Simulation summary

YS2 [C2/m]
functional: PBEsol, at the ground state's structure
estimated energy separation from the Ce³⁺ 5d state to the conduction band minimum: 0.08 eV